{"compound": "bare Ta(110) versus amorphous SiO2 with 4.1 OH per nm²", "system": "initial uptake of RuO4 with no inhibitor, precursor at 10 Pa", "method": "transition-state theory on r²SCAN+rVV10 (no better than guessing on published processes)", "remark": "this method missed its lab check on sticking probabilities; first steps on ideal surfaces, not a film's selectivity; one patch of a glass that a learned potential made; the limits are for a further step that takes 1 s or no time; the slab has a lower form; this approach missed its lab check on selectivity; uptake on Ta(110) may be too high", "lower bound on log10 of the ratio of uptake rates, Ta(110) to SiO2, at 150 °C": 11.3, "lower bound on log10 of the ratio of uptake rates, Ta(110) to SiO2, at 250 °C": 10.0, "lower bound on log10 of the ratio of uptake rates, Ta(110) to SiO2, at 350 °C": 9.1, "upper limit of log10 of the uptake rate on Ta(110) over that on SiO2 at 150 °C": 23.4, "upper limit of log10 of the uptake rate on Ta(110) over that on SiO2 at 250 °C": 22.0, "upper limit of log10 of the uptake rate on Ta(110) over that on SiO2 at 350 °C": 21.1}